First-principles data

formula & space group & system & theory & remark & result \\
\hline
TaWS$_4$ & Cm, monoclinic & - & r2SCAN+D3(BJ)-ATM & - & volume per atom 19 Å^3/atom \\
Cu$_4$Zn & P$\bar{6}$m2, hexagonal & Fe dopant on a Cu site (FeCu) (site 4 of 5), 12.5% Fe & PBEsol & doubtful & density of electronic states g(E) within roughly 0.4 eV on either side of the Fermi level 0.425 states/eV per atom; total spin magnetic moment of the cell 2.599 μ_B; largest atomic spin magnetic moment 2.539 μ_B \\